Computed values

Formula; Symmetry; Case; Theory; E_f [eV]
GaIn4P5; I-4; neutral V_In, 30-atom cell, chemical potentials of the pure elements; DFT-r2SCAN; 4.7
Nb2Ta4C3; P31m; neutral Nb_i, 27-atom cell, chemical potentials of the pure elements; DFT-r2SCAN; 7.8